Formula; Symmetry; System; Functional; Remark; Result
monoclinic HfO2; -; F interstitial defect (F_i), 1×10²⁰ cm⁻³ of defects in the -1 charge state, neglecting phonon-carrier scattering; PBEsol (partly with r2SCAN force constants) + T-matrix and Boltzmann transport; "the same calculation in r2SCAN missed its lab check on dopants that give free carriers; the defect's scattering is probably a little low; the host's anharmonic force constants fit less well than usual"; "mean phonon-defect scattering rate at 1.5 THz (force-constant perturbation only) 9.3 ns⁻¹; mean phonon-defect scattering rate at 2 THz (force-constant perturbation only) 43 ns⁻¹; mean phonon-defect scattering rate at 3 THz (force-constant perturbation only) 44 ns⁻¹; mean phonon-defect scattering rate at 4 THz (force-constant perturbation only) 48 ns⁻¹; mean phonon-defect scattering rate at 6 THz (force-constant perturbation only) 86 ns⁻¹; mean phonon-defect scattering rate at 8 THz (force-constant perturbation only) 110 ns⁻¹"
beta-Ga2O3; C2/m; interstitial Zn, charge +2, no free-carrier scattering, 1e20 defects/cm³; HSE06 (partly with r2SCAN force constants) + T-matrix and Boltzmann transport; "the same calculation in r2SCAN missed its lab check on dopants that give free carriers; the defect's scattering is probably a little low"; "mean phonon-defect scattering rate at 1.5 THz (force-constant perturbation only) 8.9 ns⁻¹; mean phonon-defect scattering rate at 2 THz (force-constant perturbation only) 54 ns⁻¹; mean phonon-defect scattering rate at 3 THz (force-constant perturbation only) 180 ns⁻¹; mean phonon-defect scattering rate at 4 THz (force-constant perturbation only) 140 ns⁻¹; mean phonon-defect scattering rate at 6 THz (force-constant perturbation only) 150 ns⁻¹"
zinc-blende BP; F-43m; Al interstitial defect (Al_i), net charge +2, 1 unpaired e⁻, 1E20 defects/cc, free-carrier scattering omitted; PBEsol (partly with r2SCAN force constants) + T-matrix and Boltzmann transport; "the same calculation in r2SCAN missed its lab check on dopants that give free carriers; leaves out scattering by the defect's spin or reorientation; from a small supercell, whose images affect the defect strongly; sensitive to a small gap between the defect's levels"; "mean phonon-defect scattering rate at 1.5 THz (force-constant perturbation only) 0.030 ns⁻¹; mean phonon-defect scattering rate at 2 THz (force-constant perturbation only) 0.10 ns⁻¹; mean phonon-defect scattering rate at 3 THz (force-constant perturbation only) 0.60 ns⁻¹; mean phonon-defect scattering rate at 4 THz (force-constant perturbation only) 2.4 ns⁻¹; mean phonon-defect scattering rate at 6 THz (force-constant perturbation only) 25 ns⁻¹; mean phonon-defect scattering rate at 8 THz (force-constant perturbation only) 87 ns⁻¹"
beta-SiC; -; C-site Na (Na_C), q = +2, spin 1/2, with off-center relaxation of Na, defects at 1×10²⁶ m⁻³, phonon-electron scattering omitted; HSE06 (partly with r2SCAN force constants) + T-matrix and Boltzmann transport; "the same calculation in r2SCAN missed its lab check on dopants that give free carriers; the defect's scattering is probably a little low; leaves out scattering by the defect's spin or reorientation; from a small supercell, whose images affect the defect strongly; rough, as an atom is too loosely held to be harmonic"; "mean phonon-defect scattering rate at 2 THz (force-constant perturbation only) 53 ns⁻¹; mean phonon-defect scattering rate at 3 THz (force-constant perturbation only) 31 ns⁻¹; mean phonon-defect scattering rate at 4 THz (force-constant perturbation only) 54 ns⁻¹; mean phonon-defect scattering rate at 6 THz (force-constant perturbation only) 110 ns⁻¹; mean phonon-defect scattering rate at 8 THz (force-constant perturbation only) 160 ns⁻¹; mean phonon-defect scattering rate at 12 THz (force-constant perturbation only) 150 ns⁻¹"
monoclinic ZrO2; P21/c; interstitial Ni, charge +2, no free-carrier scattering, 1e20 defects/cm³; PBEsol (partly with r2SCAN force constants) + T-matrix and Boltzmann transport; "the same calculation in r2SCAN missed its lab check on dopants that give free carriers; the defect's scattering is probably a little low; the host's anharmonic force constants fit less well than usual"; "mean phonon-defect scattering rate at 1.5 THz (force-constant perturbation only) 2.9 ns⁻¹; mean phonon-defect scattering rate at 2 THz (force-constant perturbation only) 6.6 ns⁻¹; mean phonon-defect scattering rate at 3 THz (force-constant perturbation only) 25 ns⁻¹; mean phonon-defect scattering rate at 4 THz (force-constant perturbation only) 78 ns⁻¹; mean phonon-defect scattering rate at 6 THz (force-constant perturbation only) 110 ns⁻¹; mean phonon-defect scattering rate at 8 THz (force-constant perturbation only) 150 ns⁻¹"
β-Si3N4; P63/m; B on Si's site, neutral, 1 unpaired electron, 1e20 defects/cm³; PBEsol (partly with r2SCAN force constants) + T-matrix and Boltzmann transport; "the same calculation in r2SCAN missed its lab check; leaves out scattering by the defect's spin or reorientation; this method makes the pure crystal's conductivity far too high; sensitive to a small gap between the defect's levels"; "mean phonon-defect scattering rate at 2 THz (force-constant perturbation only) 0.55 ns⁻¹; mean phonon-defect scattering rate at 3 THz (force-constant perturbation only) 4.5 ns⁻¹; mean phonon-defect scattering rate at 4 THz (force-constant perturbation only) 5.3 ns⁻¹; mean phonon-defect scattering rate at 6 THz (force-constant perturbation only) 32 ns⁻¹; mean phonon-defect scattering rate at 8 THz (force-constant perturbation only) 60 ns⁻¹; mean phonon-defect scattering rate at 12 THz (force-constant perturbation only) 79 ns⁻¹"
ZnInGaO4; R3m; Ca on Ga's site, ordered model, charge -1, no free-carrier scattering, 1e20 defects/cm³; PBEsol (partly with r2SCAN force constants) + T-matrix and Boltzmann transport; "the same calculation in r2SCAN missed its lab check on dopants that give free carriers; the defect's scattering is probably a little low; the real, disordered material conducts heat much less well"; mean phonon-defect scattering rate at 2 THz (force-constant perturbation only) 11 ns⁻¹
c-In2O3; -; In-site Na (Na_In), In(C2) site, q = -2, without phonon-carrier scattering, n_def = 1e20 cm⁻³; PBEsol (partly with r2SCAN force constants) + T-matrix and Boltzmann transport; "the same calculation in r2SCAN missed its lab check on dopants that give free carriers; the defect's scattering is probably a little low; the change in the bonds probably reaches beyond the atoms calculated"; "mean phonon-defect scattering rate at 0.5 THz (force-constant perturbation only) 0.021 ns⁻¹; mean phonon-defect scattering rate at 1 THz (force-constant perturbation only) 0.35 ns⁻¹; mean phonon-defect scattering rate at 1.5 THz (force-constant perturbation only) 2.2 ns⁻¹; mean phonon-defect scattering rate at 2 THz (force-constant perturbation only) 18 ns⁻¹; mean phonon-defect scattering rate at 3 THz (force-constant perturbation only) 66 ns⁻¹; mean phonon-defect scattering rate at 4 THz (force-constant perturbation only) 74 ns⁻¹"
rutile GeO2; P42/mnm; interstitial Mg, charge +2, no free-carrier scattering, 1e20 defects/cm³; r2SCAN + T-matrix and Boltzmann transport; "this method missed its lab check on dopants that give free carriers; the defect's scattering is probably a little low"; "mean phonon-defect scattering rate at 1.5 THz (force-constant perturbation only) 3.5 ns⁻¹; mean phonon-defect scattering rate at 2 THz (force-constant perturbation only) 12 ns⁻¹; mean phonon-defect scattering rate at 3 THz (force-constant perturbation only) 82 ns⁻¹; mean phonon-defect scattering rate at 4 THz (force-constant perturbation only) 220 ns⁻¹; mean phonon-defect scattering rate at 6 THz (force-constant perturbation only) 140 ns⁻¹; mean phonon-defect scattering rate at 8 THz (force-constant perturbation only) 130 ns⁻¹"
InAs; -; As-site H (H_As), charge state 0, off-center H resembling a vacancy-interstitial pair, defect density 1e20 cm⁻³; HSE06 (partly with r2SCAN force constants) + T-matrix and Boltzmann transport; "the same calculation in r2SCAN missed its lab check; from a small supercell, whose images affect the defect strongly"; "mean phonon-defect scattering rate at 0.5 THz (force-constant perturbation only) 0.38 ns⁻¹; mean phonon-defect scattering rate at 1 THz (force-constant perturbation only) 25 ns⁻¹; mean phonon-defect scattering rate at 1.5 THz (force-constant perturbation only) 73 ns⁻¹; mean phonon-defect scattering rate at 2 THz (force-constant perturbation only) 83 ns⁻¹"
AlSb; F-43m; Co on Al's site, charge -1, 3 unpaired electrons, no free-carrier scattering, 1e20 defects/cm³; PBEsol (partly with r2SCAN force constants) + T-matrix and Boltzmann transport; "the same calculation in r2SCAN missed its lab check on dopants that give free carriers; the defect's scattering is probably a little low; leaves out scattering by the defect's spin or reorientation"; "mean phonon-defect scattering rate at 0.5 THz (force-constant perturbation only) 0.026 ns⁻¹; mean phonon-defect scattering rate at 1 THz (force-constant perturbation only) 0.60 ns⁻¹; mean phonon-defect scattering rate at 1.5 THz (force-constant perturbation only) 6.3 ns⁻¹; mean phonon-defect scattering rate at 2 THz (force-constant perturbation only) 19 ns⁻¹; mean phonon-defect scattering rate at 3 THz (force-constant perturbation only) 5.9 ns⁻¹"
α-Al2O3; -; Ni interstitial defect (Ni_i), charge q = 0, n_def = 1×10²⁰ cm⁻³; HSE06 (partly with r2SCAN force constants) + T-matrix and Boltzmann transport; the same calculation in r2SCAN missed its lab check; "mean phonon-defect scattering rate at 2 THz (force-constant perturbation only) 3.6 ns⁻¹; mean phonon-defect scattering rate at 3 THz (force-constant perturbation only) 36 ns⁻¹; mean phonon-defect scattering rate at 4 THz (force-constant perturbation only) 200 ns⁻¹; mean phonon-defect scattering rate at 6 THz (force-constant perturbation only) 160 ns⁻¹; mean phonon-defect scattering rate at 8 THz (force-constant perturbation only) 150 ns⁻¹; mean phonon-defect scattering rate at 12 THz (force-constant perturbation only) 170 ns⁻¹"